First-principles data

Mn<sub>3</sub>In<sub>2</sub>Cl<sub>8</sub> (R-3m); r²SCAN+U+rVV10; calculated band gap: 3.33 eV
Pd<sub>5</sub>TlSb<sub>3</sub>(001) (Cmcm); r²SCAN (remark: perhaps lowered by a distortion); surface energy γ: 0.69 J/m^2
CaSbF<sub>5</sub> (Cmcm); r²SCAN+rVV10; incompressibility: 63 GPa
BaSrTi<sub>2</sub>O<sub>6</sub> (P4/mmm); r²SCAN; calculated band gap: 2.21 eV [experiment: Ba0.5Sr0.5TiO3 (alloy, Pm-3m): optical gap 3.05 eV (film, spin-coated at 5500 rpm on Si, annealed at 850 C, Tauc plot from reflectance)]